{"compound": "Bi at the coincidence interface of Cu(001) with TiN(001)", "system": "substituting for Cu 1.3 Å from the interface plane, one solute atom per 0.83 nm², matched at 13:9 surface cells, rotated by 33.7°, TiN strained by 1.5% and 1.5%", "method": "r²SCAN", "remark": "not checked against measurements; an idealized interface, with no sites tried inside the TiN", "energy change on moving the solute from a substitutional site in bulk Cu to the segregation site [eV]": -1.09}
{"compound": "P impurity at the coincidence-matched Cu(111)/bilayer-graphene heterointerface", "system": "most open Cu site substituted, 1 solute/0.66 nm², supercell of 12:13 surface cells, relative rotation 16.1°, strain in graphene -1.5% and -1.5%", "method": "r2SCAN+rVV10", "remark": "not checked against measurements; an idealized interface, with no sites tried inside the graphene", "energy change on moving the solute from a substitutional site in bulk Cu to the segregation site [eV]": -1.00}
{"compound": "interfacial Mn in the Cu(111)/SiO2(0001) coincidence interface (crystalline SiO2, α-quartz structure, O-terminated)", "system": "solute coverage 1 atom per 0.66 nm², 4:1 coincidence cell, 0° rotation, SiO2 strained 2.8% and 2.8%", "method": "r²SCAN", "remark": "not checked against measurements; an idealized interface, with no sites tried inside the SiO2", "segregation energy at the most stable site, relative to a substitutional site in bulk Cu (negative = favorable segregation) [eV]": -1.38}
{"compound": "Nb at the Σ5 (210)[001] symmetric tilt grain boundary in fcc Cu", "system": "one solute atom per 0.86 nm²", "method": "r²SCAN", "remark": "this method missed its lab check", "segregation energy at the most stable site, relative to a substitutional site in bulk Cu (negative = favorable segregation) [eV]": -0.67}
{"compound": "In at the coincidence interface of Cu(111) with Al-terminated wurtzite AlN(0001)", "system": "substituting for Cu 3.2 Å from the interface plane, one solute atom per 0.72 nm², matched at 13:9 surface cells, rotated by 13.9°, AlN strained by -2.2% and -2.2%", "method": "r²SCAN", "remark": "not checked against measurements; an idealized interface, with no sites tried inside the AlN", "energy change on moving the solute from a substitutional site in bulk Cu to the segregation site [eV]": -0.12}
{"compound": "Sc at the coincidence interface of Cu(111) with β-Si3N4(0001)", "system": "one solute atom per 0.50 nm², matched at 9:1 surface cells, rotated by 0°, Si3N4 strained by -0.3% and -0.3%", "method": "RPBE", "remark": "not checked against measurements; an idealized interface, with no sites tried inside the Si3N4", "segregation energy at the most stable site, relative to a substitutional site in bulk Cu (negative = favorable segregation) [eV]": -1.45}
{"compound": "Cr at the coincidence interface of Cu(111) with bcc Ta(110)", "system": "substitution on the most open Cu site at one solute atom per 0.78 nm², 14:10 surface-cell supercell, twisted 10.2°, Ta strained by 3.1% and -2.7%", "method": "r²SCAN", "remark": "not checked against measurements; an idealized interface, with no sites tried inside the Ta", "energy change on moving the solute from a substitutional site in bulk Cu to the segregation site [eV]": -0.23}
{"compound": "Pd at the Ta-terminated Cu(111)/B1-TaN(111) coincidence interface", "system": "solute coverage 1 atom per 0.72 nm², 13:9 coincidence cell, 13.9° rotation, TaN strained -2.3% and -2.3%", "method": "RPBE", "remark": "not checked against measurements; an idealized interface, with no sites tried inside the TaN; the partner has distorted", "segregation energy at the most stable site, relative to a substitutional site in bulk Cu (negative = favorable segregation) [eV]": -0.14}